| Compound | Space group | Case | Functional | Remark | Result |
|---|---|---|---|---|---|
| TaMn | Pm-3m | - | r²SCAN+DMFT at 600 K with a fixed double counting | with mostly assumed scattering | paramagnetic-state power factor at 600 K from dynamical mean-field theory 0.0 μW/(cm K²); electronic contribution to the thermal conductivity of the paramagnetic phase at 600 K (DMFT) 43.7 W/mK |
| Heusler Fe2TiGa | - | - | r²SCAN+DMFT at 600 K with a fixed double counting | with mostly assumed scattering | paramagnetic-state power factor at 600 K from dynamical mean-field theory 0.1 μW/(cm K²); electronic contribution to the thermal conductivity of the paramagnetic phase at 600 K (DMFT) 15.4 W/mK |
| Fe5Ga2Si | R-3m | double counting: fixed, bands: r2scan, kelvin: 600 | r²SCAN+DMFT at 600 K with a fixed double counting | sensitive to the assumed scattering | paramagnetic-state power factor at 600 K from dynamical mean-field theory 4.0 μW/(cm K²) |
| TiMnGa2 | P4/mmm | - | r²SCAN+DMFT at 600 K with a fixed double counting | - | paramagnetic-state power factor at 600 K from dynamical mean-field theory 0.1 μW/(cm K²); electronic thermal conductivity at 600 K from DMFT 11.3 W/mK |
| Co3Ir | Pm-3m | - | r²SCAN+DMFT at 600 K with a fixed double counting | with mostly assumed scattering | paramagnetic-state power factor at 600 K from dynamical mean-field theory 0.0 μW/(cm K²); electronic contribution to the thermal conductivity of the paramagnetic phase at 600 K (DMFT) 75.2 W/mK |